{"formula": "C18H22N2O4", "sg": "P-1", "xc": "r2SCAN+rVV10", "formation energy from the elements [eV/atom]": -0.26}
{"formula": "cesium thallium tin chloride (CsTl2Sn2Cl7)", "sg": "Imm2", "xc": "r2SCAN+rVV10", "formation energy from the elements [eV/atom]": -1.38}
{"formula": "silver fluoride (AgF3)", "sg": "P6122", "xc": "r²SCAN", "formation energy from the elements [eV/atom]": -1.16}
{"formula": "intermetallic V2CoNi6", "sg": "Fmmm", "xc": "r²SCAN", "formation energy from the elements [eV/atom]": -0.10}
{"formula": "intermetallic Y2Ga3Al", "sg": "Fmmm", "xc": "r²SCAN", "formation energy from the elements [eV/atom]": -0.71}
{"formula": "intermetallic ZrTa2Co9", "sg": "R-3m", "xc": "r²SCAN", "formation energy from the elements [eV/atom]": -0.09}
{"formula": "cobalt tin sulfide (CoSnS)", "sg": "P21/c", "xc": "r²SCAN", "formation energy from the elements [eV/atom]": -0.35}
{"formula": "TaGa2SbO8", "sg": "Cmmm", "xc": "r²SCAN", "formation energy from the elements [eV/atom]": -2.20}